Computed values

Cu$_{2}$NF (space group P-4m2) by revPBE -> C$_{13}$ 70.00 GPa, C$_{33}$ 216.4 GPa, C$_{44}$ 2.65 GPa, Poisson's ratio ν$_{H}$ in the Hill approximation 0.434
Ga$_{2}$AlP$_{2}$As (space group P3m1) by PBEsol -> C$_{13}$ 39.30 GPa, C$_{33}$ 162.7 GPa, C$_{44}$ 41.59 GPa
body-centered tetragonal Sn (space group I4/mmm) by r2SCAN -> C$_{13}$ 48.26 GPa, C$_{33}$ 79.83 GPa, C$_{44}$ 6.45 GPa, Poisson's ratio ν$_{H}$ in the Hill approximation 0.400, polycrystalline longitudinal sound velocity 3.008 km s⁻¹, transverse wave speed c$_{T}$ in a polycrystalline solid 1.227 km s⁻¹ [expt.: Sn (I41/amd): longitudinal speed of sound 3.32 km/s (298 K), transverse speed of sound 1.67 km/s (293 K, isotropic solid); Sn (tetragonal, I41/amd): Poisson's ratio 0.33 (298 K)]
AlSc2N3 (space group P-3m1) by PBE -> C$_{13}$ 87.42 GPa, C$_{33}$ 463.6 GPa, C$_{44}$ 133.6 GPa, Poisson's ratio ν$_{H}$ in the Hill approximation 0.222, polycrystalline longitudinal sound velocity 9.817 km s⁻¹, transverse wave speed c$_{T}$ in a polycrystalline solid 5.866 km s⁻¹
Sr2H2ClBr (space group P4mm) by PBEsol -> C$_{13}$ 29.65 GPa, C$_{33}$ 45.60 GPa, C$_{44}$ 25.69 GPa, Poisson's ratio ν$_{H}$ in the Hill approximation 0.259, polycrystalline longitudinal sound velocity 4.154 km s⁻¹, transverse wave speed c$_{T}$ in a polycrystalline solid 2.370 km s⁻¹
Al$_{5}$Sb$_{4}$As (space group I-4) by PBEsol -> C$_{13}$ 42.77 GPa, C$_{33}$ 85.23 GPa, C$_{44}$ 39.31 GPa, Poisson's ratio ν$_{H}$ in the Hill approximation 0.272, empirical-model Hv 4.632 GPa, polycrystalline longitudinal sound velocity 4.845 km s⁻¹
AlInO$_{3}$ (space group R3c) by LDA -> C$_{13}$ 100.9 GPa, C$_{33}$ 265.2 GPa, C$_{44}$ 100.1 GPa
L10 TiGa (space group P4/mmm) by WC -> C$_{13}$ 92.35 GPa, C$_{33}$ 193.1 GPa, C$_{44}$ 111.3 GPa, Poisson's ratio ν$_{H}$ in the Hill approximation 0.254, polycrystalline longitudinal sound velocity 5.882 km s⁻¹, transverse wave speed c$_{T}$ in a polycrystalline solid 3.377 km s⁻¹
Sn$_{2}$ZrHfO$_{6}$ (space group R3m) by PBEsol -> C$_{13}$ 77.24 GPa, C$_{33}$ 143.6 GPa, C$_{44}$ 43.13 GPa
GePbO$_{2}$ (space group P4mm) by vdW-DF-cx -> C$_{13}$ 27.23 GPa, C$_{33}$ 46.26 GPa, C$_{44}$ 27.65 GPa, Poisson's ratio ν$_{H}$ in the Hill approximation 0.307
CsLaTe$_{2}$ (space group R-3m) by PBEsol -> C$_{13}$ 18.59 GPa, C$_{33}$ 45.33 GPa, C$_{44}$ 17.39 GPa, Poisson's ratio ν$_{H}$ in the Hill approximation 0.271, polycrystalline longitudinal sound velocity 2.953 km s⁻¹, transverse wave speed c$_{T}$ in a polycrystalline solid 1.656 km s⁻¹
Al3As2Sb (space group I-4m2) by PBE+D3 -> C$_{13}$ 47.43 GPa, C$_{33}$ 94.39 GPa, C$_{44}$ 45.73 GPa, Poisson's ratio ν$_{H}$ in the Hill approximation 0.263, empirical-model Hv 5.379 GPa, polycrystalline longitudinal sound velocity 5.353 km s⁻¹
Pt$_{2}$CuIn (space group P4/mmm) by PBEsol -> C$_{13}$ 167.2 GPa, C$_{33}$ 258.7 GPa, C$_{44}$ 83.42 GPa, direction-averaged Drude plasma frequency 5.052 eV, ħω_p,ab 4.491 eV, Drude plasma energy ħω_p along the c axis 6.019 eV
PbHgTe$_{2}$ (space group R-3m) by PBE -> C$_{13}$ 33.05 GPa, C$_{33}$ 57.62 GPa, C$_{44}$ 12.12 GPa, Poisson's ratio ν$_{H}$ in the Hill approximation 0.373, polycrystalline longitudinal sound velocity 2.588 km s⁻¹, transverse wave speed c$_{T}$ in a polycrystalline solid 1.165 km s⁻¹
TaNbP$_{2}$ (space group P-6m2) by PBE -> C$_{13}$ 149.3 GPa, C$_{33}$ 407.1 GPa, C$_{44}$ 191.0 GPa, direction-averaged Drude plasma frequency 2.083 eV, ħω_p,ab 1.840 eV, Drude plasma energy ħω_p along the c axis 2.499 eV
HgMg$_{2}$SeTe$_{2}$ (space group I-4m2) by PBEsol+D3(BJ) -> C$_{13}$ 39.71 GPa, C$_{33}$ 43.79 GPa, C$_{44}$ 15.59 GPa, Poisson's ratio ν$_{H}$ in the Hill approximation 0.384, polycrystalline longitudinal sound velocity 3.341 km s⁻¹, transverse wave speed c$_{T}$ in a polycrystalline solid 1.449 km s⁻¹
Rb$_{2}$Mg$_{2}$SbBi (space group P4mm) by PBE -> C$_{13}$ 10.59 GPa, C$_{33}$ 25.05 GPa, C$_{44}$ 9.28 GPa
ScInGa$_{2}$O$_{6}$ (space group P-3m1) by LDA -> C$_{13}$ 150.4 GPa, C$_{33}$ 297.1 GPa, C$_{44}$ 102.8 GPa, Poisson's ratio ν$_{H}$ in the Hill approximation 0.320, polycrystalline longitudinal sound velocity 7.317 km s⁻¹, transverse wave speed c$_{T}$ in a polycrystalline solid 3.768 km s⁻¹
Ba2SrO3 (space group P-3m1) by PBEsol -> C$_{13}$ 55.05 GPa, C$_{33}$ 143.7 GPa, C$_{44}$ 51.38 GPa
AgCu$_{3}$OS (space group R3m) by PBE+U+D3 -> C$_{13}$ 83.55 GPa, C$_{33}$ 143.7 GPa, C$_{44}$ 7.18 GPa, Poisson's ratio ν$_{H}$ in the Hill approximation 0.445, polycrystalline longitudinal sound velocity 3.539 km s⁻¹, transverse wave speed c$_{T}$ in a polycrystalline solid 1.118 km s⁻¹
In2MoO6 (space group P42/mnm) by r2SCAN -> C$_{13}$ 136.6 GPa, C$_{33}$ 377.8 GPa, C$_{44}$ 68.33 GPa, Poisson's ratio ν$_{H}$ in the Hill approximation 0.326, polycrystalline longitudinal sound velocity 6.763 km s⁻¹, transverse wave speed c$_{T}$ in a polycrystalline solid 3.435 km s⁻¹
W$_{2}$SiC (space group P4/mmm) by r2SCAN -> C$_{13}$ 131.1 GPa, C$_{33}$ 506.0 GPa, C$_{44}$ 46.92 GPa, Poisson's ratio ν$_{H}$ in the Hill approximation 0.346, polycrystalline longitudinal sound velocity 5.380 km s⁻¹, transverse wave speed c$_{T}$ in a polycrystalline solid 2.611 km s⁻¹
InGaSe2 (space group R3m) by PBE+D3(BJ) -> C$_{13}$ 12.14 GPa, C$_{33}$ 35.86 GPa, C$_{44}$ 11.09 GPa, Poisson's ratio ν$_{H}$ in the Hill approximation 0.249
Ta2Si (space group Fm-3m) by rev-vdW-DF2 -> C$_{13}$ 158.6 GPa, C$_{33}$ 195.3 GPa, C$_{44}$ 38.27 GPa
Al2AsP (space group R3m) by PBE+D3 -> C$_{13}$ 38.26 GPa, C$_{33}$ 151.9 GPa, C$_{44}$ 38.17 GPa
RbCdScN$_{2}$ (space group P-4m2) by PBE -> C$_{13}$ 10.31 GPa, C$_{33}$ 70.44 GPa, C$_{44}$ 2.83 GPa, Poisson's ratio ν$_{H}$ in the Hill approximation 0.330
LiAlTe$_{2}$ (space group R3m) by PBE+D3(BJ) -> C$_{13}$ 17.06 GPa, C$_{33}$ 51.38 GPa, C$_{44}$ 12.34 GPa
ScInN2 (space group P4/mmm) by PBEsol -> C$_{13}$ 127.3 GPa, C$_{33}$ 308.8 GPa, C$_{44}$ 130.1 GPa
Al$_{2}$AsSb (space group P-4m2) by PBE -> C$_{13}$ 42.57 GPa, C$_{33}$ 90.15 GPa, C$_{44}$ 43.98 GPa
Pb$_{3}$SnTi$_{2}$O$_{9}$ (space group P4mm) by PBE -> C$_{13}$ 50.42 GPa, C$_{33}$ 50.58 GPa, C$_{44}$ 20.92 GPa, Poisson's ratio ν$_{H}$ in the Hill approximation 0.297, polycrystalline longitudinal sound velocity 3.858 km s⁻¹, transverse wave speed c$_{T}$ in a polycrystalline solid 2.074 km s⁻¹
chalcopyrite LiGaTe$_{2}$ by r2SCAN -> C$_{13}$ 25.71 GPa, C$_{33}$ 43.26 GPa, C$_{44}$ 21.67 GPa, Poisson's ratio ν$_{H}$ in the Hill approximation 0.290, polycrystalline longitudinal sound velocity 3.275 km s⁻¹, transverse wave speed c$_{T}$ in a polycrystalline solid 1.781 km s⁻¹
CuCoAl$_{2}$ (space group P4/mmm) by LDA -> C$_{13}$ 145.4 GPa, C$_{33}$ 197.1 GPa, C$_{44}$ 128.8 GPa, Poisson's ratio ν$_{H}$ in the Hill approximation 0.293, polycrystalline longitudinal sound velocity 6.673 km s⁻¹, transverse wave speed c$_{T}$ in a polycrystalline solid 3.610 km s⁻¹